* Zr2Ti6Si7Ge [Cm], neutral Si vacancy (site 2 of 5), 32-atom cell, from the pure elements: DFT-HSE06 (remark: doubtful: it includes the strain energy of another functional's geometry) defect formation energy 2.92 eV
* Co3S2Sn2 [R-3m, rhombohedral], neutral Vac(Sn) (8-fold site), 28-atom cell, μ_i = μ_i(pure element): DFT-PBEsol defect formation energy 2.10 eV